Calculated properties

HSE predicts that the neutral tellurium vacancy (V_Te) (next to 2 Hf and 1 Zr) in a sheet of ZrHfS2Te2 (36-atom simulation cell) (remark: doubtful: the run may have ended in a false, metastable or unconverged electronic or spin state) has a calculated electronic gap between occupied and empty levels of 0.000 eV. HSE gives a bromine atom occupying an oxygen lattice site (Br_O) (site 1 of 4) in Ruddlesden–Popper Ti3Sr4O10 (x_Br = 5%) a calculated electronic gap between occupied and empty levels of 0.000 eV. DSH predicts that the neutral tin vacancy (V_Sn) in WSn3Cd3O12 [R3] (38-atom simulation cell) has a calculated electronic gap between occupied and empty levels of 3.046 eV, a total spin magnetic moment of the cell of 2 μB and a highest spin moment of any atom of 0.874 μB. r²SCAN+D3(BJ) predicts that a gallium atom occupying an indium lattice site (Ga_In) in Bi2In2Se5 [P-3m1] (1 of 14 replaced) has a calculated electronic gap between occupied and empty levels of 0.083 eV.